First-principles data

Li7TaO6 (R3), electrons by r²SCAN+SOC (remark: The electrons are so heavy that they may hop rather than move in bands, which the calculation assumes) -> maximum S²σ/τ at room temperature 22 ×10¹⁰ W/(m K² s), maximum S²σ/τ at 600 K 23 ×10¹⁰ W/(m K² s), maximum S²σ/τ at 900 K 22 ×10¹⁰ W/(m K² s)